Calculated properties

Compound; Symmetry; System; Functional; Remark; Result
surface reaction TiCl4(ad) → TiCl3(ad) + Cl(ad) on the Si termination of C54-TiSi2(111) in the presence of 17.6 preadsorbed H atoms per nm²; -; periodic surface cell of 1.36 square nanometres; RPBE//rev-vdW-DF2; "the layer has a lower arrangement that the search missed; the barrier may be too high, as the path starts above the reactants' lowest state; the surface itself rearranges; the search may have missed a lower arrangement of the layer; may include a further rebuilding of the surface"; apparent activation energy relative to the gas-phase reactant 1.37 eV
hydroxyl-terminated cubic bixbyite Y2O3(111) carrying 3.1 bridging OH groups per nm², after 1.0 OH groups per nm² were each replaced by one Br; -; in-plane supercell area: 1.94 nm2; r2SCAN+rVV10; -; "valence band maximum of the slab's upper half relative to vacuum -5.89 eV; conduction band edge of the slab's upper half on the absolute (vacuum) scale -1.61 eV"
cubic STO; Pm-3m; gadolinium-on-strontium substitution (Gd_Sr), chemical potentials referenced to the elemental phases; r2SCAN with HSE06 band edges; "the guest's 4f shell is frozen; not checked against measurements"; "midgap formation energy -2.00 eV; preferred defect charge q with the electron chemical potential at mid-gap 1 e"
wurtzite aluminum nitride; P6_3mc; cadmium-on-aluminum substitution (Cd_Al), charge 0, spin 1/2, about C3v symmetry, nucleus: Al with 4 N at 1.87 to 1.90 Å, 1.9 Å from the atom with the most spin, mean of 3 alike; HSE06; the isotropic part lacks core polarization; "smallest-magnitude principal value of the ²⁷Al hyperfine tensor -20.8 MHz; principal ²⁷Al hyperfine coupling of second-largest magnitude -22.8 MHz; ²⁷Al principal hyperfine constant A_ii (largest in magnitude) -23.4 MHz"
ligand exchange Nb(N(CH3)2)5 + BH3 → NbH(N(CH3)2)4 + BH2N(CH3)2 in the gas phase; -; -; ωB97X-D3(BJ); -; "Δ_rS(298 K, 1 bar) 47.5 J/(mol K); ZPE contribution to the enthalpy of reaction 9.5 kJ mol⁻¹"
Ta(110) with 7.3 F/nm² on the terrace; -; etch step *TaF2 + *F → TaF3(g) (the Ta is an adatom, and takes F from the terrace), in-plane supercell area: 1.23 nm2; RPBE//r2SCAN+rVV10; not checked against measurements; "reaction energy to the adsorbed products, before desorption 0.59 eV; energy of reaction forming the adsorbed product, lowest-energy structure found 0.11 eV"
diffusion of the Mo vacancy along the coincidence interface of tetragonal MoSi2(110) with two sheets of graphene; -; matched at 4:13 surface cells, rotated by 13.9°, graphene strained by 2.1% and 1.8%; RPBE+D4; "the same calculation in r2SCAN missed its lab check; an idealized interface; its electronic state is unsure; its dispersion energy is unsure"; "lowest-direction migration energy relative to bulk -2.98 eV; migration barrier in the easiest direction minus the bulk's, plus the segregation energy -5.18 eV"
CH3OH* → CH3* + OH* on CH2CHCH2/Ru(0001) (CH2CHCH2 precoverage = 2.9 nm⁻²); -; periodic surface cell of 1.02 square nanometres; optB88-vdW//rev-vdW-DF2; "the same calculation in rev-vdW-DF2 missed its lab check on clean surfaces' barriers; the program warned about an electronic state; a lower path, on which other bonds change too, may exist"; "activation energy from the adsorbed reactant 1.58 eV; reverse activation energy relative to the separately adsorbed products 2.29 eV; apparent activation energy relative to the gas-phase reactant 0.95 eV"
TiSi (titanium monosilicide); Pnma; tungsten hopping between interstitial positions, b < c < a; optB86b-vdW on r2SCAN geometries; "not checked against measurements; a lower path may be missing"; "migration energy along [010] 1.05 eV; activation energy for migration in three dimensions 1.48 eV; formation energy of the highest transition state for W migration, referenced to bulk W 6.69 eV; direct interstitial hopping barrier (no intermediate substitutional configuration) 0.40 eV"
gas-phase reaction TaH3Br2 + H2 → TaH4Br + HBr; -; -; collision-limit rate theory on PW6B95-D3(BJ)//ωB97X-D3(BJ); "the same calculation in ωB97M-V missed its lab check on rates; no saddle was found, and the real rate may be far lower"; "log10 k_∞ at 100 °C (upper limit, k_∞ in cm³ molecule⁻¹ s⁻¹) -35.7; log10 k_∞ at 200 °C (upper limit, k_∞ in cm³ molecule⁻¹ s⁻¹) -29.8; log10 k_∞ at 300 °C (upper limit, k_∞ in cm³ molecule⁻¹ s⁻¹) -25.9; log10 k_∞ at 400 °C (upper limit, k_∞ in cm³ molecule⁻¹ s⁻¹) -23.2"
bare β-Ga2O3(010); -; "W atom (in F5W; bonded to 5 F, and to 2 O of the surface) of reacted WF6 (split into F5W (on Ga and O) and F (on Ga)), coverage 0.73 per nm²"; r2SCAN ΔSCF on r2SCAN+rVV10 geometries; "its lab check passed, but had no case like this; the surface is metastable, as it has a lower form; its calibration, in a metal, may not carry over; other products may be lower; less sure, as electrons probably drifted into a level that the hole pulls down; functionals disagree widely; less sure for a transition metal in a compound"; W 4f7/2 BE (vs. E_vac of the adsorbate-free surface, one-point calibration to experiment) 42.82 eV
In2O3 in non-crystalline form; -; reaction In-O + H2S → In-SH + H-O of one molecule with one In-O bond, one bond selected for low E_TS, r = 2.12 Å, CN(attacked In) = 6 O, CN(leaving O) = 3 In, θ(In–O–In) = 93° and 102° relative to the bond; r2SCAN+rVV10; a learned potential made the glass; theoretical band gap E_g at Γ of the pristine host (no molecule present) 1.18 eV
Ir(111) with a quarter monolayer of O adsorbed at fcc hollows in a (2×2) pattern; -; "Cl atom (bonded to W; Cl-W 2.26 Å) of intact adsorbed WOCl4, coverage 0.98 × 10¹⁴ cm⁻²"; RPBE ΔSCF on r2SCAN+rVV10 geometries; "not checked against measurements; partly dissociated, with a bond stretched by over 18%; at best metastable, as a reacted form is lower; a bond of the surface opens"; Cl 2p3/2 binding energy shift relative to Cl bonded to W in gas-phase WOCl4 (work function of the adsorbate-free surface added) -2.17 eV
free-standing (001) slab of polar orthorhombic (Pca21) ZrO2 with 6 cation layers; -; P along [001], 1×2 supercell, 2 each of OH⁻ on the (+) polar surface and H⁺ on the (−) polar surface, Zr-site doping with 2 Gd plus 1 O vacancy per 53 Å² supercell, Gd in cation layer 1 counted from the (+) surface; one-shot HSE06 on r2SCAN+rVV10 orbitals and geometries; "not checked against measurements; includes a lasting rearrangement of the host"; energy of solution of bixbyite Gd2O3 with formation of monoclinic ZrO2 -0.311 eV per Gd
monoclinic hafnia; -; complex formed by a niobium-on-hafnium substitution and a strontium-on-hafnium substitution (Nb_Hf–Sr_Hf), charge -2, spin 1/2, about C1 symmetry, nucleus: O with 1 Nb at 2.04 Å and 2 Hf at 2.06 to 2.12 Å, 2.04 Å from the atom with the most spin; HSE06; -; "isotropic hyperfine parameter a for ¹⁷O 3.19 MHz; anisotropic ¹⁷O hyperfine coupling constant b (A∥ = a + 2b) -3.81 MHz; spin density integrated over the atom's Voronoi cell 0.034 electrons; p contribution to the site's PAW-sphere spin magnetisation 0.006 electrons"
surface-hydroxylated α-Al2O3(0001) with bridge-bonded OH at an areal density of 15.3 nm⁻²; -; "band of the O-H stretch of hydrogen-bonded OH bonded to two Al (the higher in wavenumber of 2 such; one mode per cell) at the reacting site before the step O-H* + O-HfCl3* → (O)2HfCl2* + HCl (earlier: HfCl4 binds at O-H and loses Cl as HCl), slab model with a cell area of 1.4 nm²"; PBEsol; -; mean length of the bonds involved in the stretch 0.979 Å
intermediate of the gas-phase ligand exchange Ru(EtCp)(dmpd) + AlCl3 → Ru(dmpd)Cl + Al(EtCp)Cl2; -; "singlet, with both the old and the new bonds; dmpd: 2,4-dimethylpentadienyl"; PW6B95-D3(BJ)//ωB97X-D3(BJ); not checked against measurements; H_rel (298 K, separated reactants as zero) -4.9 kJ mol⁻¹
In-Ga-Zn oxide (amorphous, 3:1:1 metal atomic ratio); -; "O atom (bonded to 2 In and 2 Zn; 2.36 Å from the defect) at an O vacancy holding one H (charge -1; as H on metal; the missing O was bonded to 2 In and 2 Zn; nearest metals Zn at 1.7 Å, In at 1.9 Å, Zn at 2.2 Å, In at 2.4 Å and Zn at 3.3 Å)"; r2SCAN; "such values missed their lab check; a learned potential made the glass; it may ionize in a larger cell; metals trap two of the electrons, and in HSE06 such forms are almost never as stable as charge +1"; "electric quadrupole coupling constant C_Q of the O-17 nucleus 1.54 MHz; asymmetry η_Q of the quadrupole coupling tensor 0.88"
Be on Ti's site in amorphous Ti47N33O20; -; mean over sites; PBEsol on r2SCAN geometries; "not checked against measurements; a learned potential made the glass; some hops differ from the host atom's; only 2 sites gave a value; sites were chosen for an easy hop of the host's atom"; "solute–vacancy binding energy for an adjacent Ti vacancy (positive = attraction) 0.06 eV; vacancy-mechanism activation energy referenced to Ti self-diffusion, ΔE_m − E_b with E_b positive for attraction -0.86 eV"
RuAl (ruthenium aluminide); Pm-3m; osmium-on-ruthenium substitution (Os_Ru), element-rich limits at μ_i = μ_i(pure element) or where a vacancy formation energy reaches zero, other compounds neglected; RPBE on r2SCAN geometries; not checked against measurements; "dissolution energy of Os from bulk Os (Ru-rich) 0.55 eV; dissolution energy of Os from bulk Os (Al-rich) -0.72 eV"
vapor-phase conversion of GaH2(CH3) and AlH3 into GaH3 and AlH2(CH3) by exchange of ligands; -; -; PBE0-D3(BJ)//ωB97X-D3(BJ); not checked against measurements; 298 K reaction enthalpy -12.0 kJ mol⁻¹
atomic H adsorbed on Al/Ni-terminated NiAl(110) precovered with 5.3 Al(CH3) per nm²; -; 0.94 nm² cell; r2SCAN+rVV10//rev-vdW-DF2; the same calculation in rev-vdW-DF2 missed its lab check on clean surfaces; "E_form (ref. H2(g)) -0.30 eV; coverage-induced change in adsorption energy from the clean surface (positive if weaker) 0.15 eV"
TiC (titanium carbide); Fm-3m; lithium diffusion via vacancies, substitutional on the Ti site, paired with V_Ti; r2SCAN; "this method missed its lab check; a lower path may be missing"; E_a for diffusion at constant c_v 3.41 eV
CO on NiSi2(111) with Si termination and an Ni precoverage of 15.6 per nm²; -; periodic surface cell of 1.15 square nanometres; rev-vdW-DF2; -; "d_min(C–Ni), adsorbate C to surface Ni 1.77 Å; C–O bond length in the adsorbate 1.15 Å"